We ran DFT (PBE) on the neutral Vac_Ti defect (next to 4 C and 2 N) in Ti₂CN (P4/mmm) (32-site supercell) and found that its mean radial displacement of the defect's first coordination shell (positive outward) is 0.055 Å and its maximum change in position of a host atom is 0.077 Å.
We ran rev-vdW-DF2 on Sb substituting for Si in Sn2Ge5Si (P3m1) (1 in 4) (remark: doubtful: it includes the strain energy of another functional's geometry) and found that its energy of substitution is 0.24 eV.
When Ba₂SnPbO₆ (Fm-3m) is calculated with DFT (PBE) (remark: doubtful: it includes the strain energy of another functional's geometry), the formation energy from the elements is -1.90 eV/atom.
When a Ta₂NbC₃(001) slab (Immm) (slab thickness = 18.9 Å) is calculated with DFT (PBE) (remark: doubtful: it includes the strain energy of another functional's geometry), the E_surf is 3.33 J m-2.
When a TlSe-type TlInTe₂(101) slab (slab thickness = 5.4 Å) is calculated with PW91, the theoretical VBM–CBM gap is 0.97 eV. Measurements on bulk TlInTe2 (I4/mcm) find a band gap of 0.86 eV (indirect).
We ran DFT (PBE) on ZnSiO₃ (R32) and found that its average ε∞ is 3.921, its orientationally averaged refractive index in the long-wavelength limit is 1.980 and its birefringence Δn (ne − no) is -0.053. Experiment gives ZnSiO3 (amorphous) a refractive index of 1.65 (at 589 nm).
When the (010) surface of CrAs (Pnma) (3.6 Å film) is calculated with DFT (r2SCAN), the DOS near EF (about ±0.4 eV) is 0.310 states/eV per atom, the degree of spin polarisation around EF is 84.43 % and the maximum local spin moment is 3.023 Bohr magnetons.
We ran DFT (PBEsol) on a slab model of the (001) surface of TiSi₂ (ca. 8 Å thick, outermost titanium exchanged for hafnium) and found that its DOS near EF (about ±0.2 eV) is 0.543 states/eV per atom.
When a CsCl-type CsH(110) slab (Pm-3m) (slab thickness = 8.2 Å) is calculated with DFT (PBE), the E_surf is 0.15 J m-2.
When CsRbCd2F6 (Fm-3m) is calculated with PET-MAD-S 1.6 (machine-learned potential), the K0 is 63 GPa.
When a two-dimensional (2D) nanosheet of MoReS₄ (C2/m) (number of layers: 2) is calculated with r²SCAN+D3(BJ), the DOS near EF (about ±0.2 eV) is 0.479 states/eV per atom.
We ran RPBE on a cubic InN(110) slab (slab thickness = 7.1 Å) (remark: doubtful: it includes the strain energy of another functional's geometry) and found that its E_surf is 1.10 J m-2.
We ran DFT (PBEsol) on zinc-blende SnC (F-43m) and found that its formation energy from the elements is 0.75 eV/atom.
We ran HSE06@PBE on a BeSnP₂(110) slab (I-42d) (slab thickness = 5.7 Å) and found that its theoretical Eg^dir is 1.009 eV.
When a cubic ZrN(001) slab (slab thickness = 15.9 Å) is calculated with DFT (r2SCAN) (remark: doubtful: the k-mesh, or the interpolation on it, may be too coarse), the workfunction is 2.10 eV. In experiments on ZrN (Fm-3m), the work function is 3.9 eV.
We ran DFT (LDA) on NbRu₂Al (P4/mmm) and found that its DOS near EF (about ±0.4 eV) is 0.323 states/eV per atom.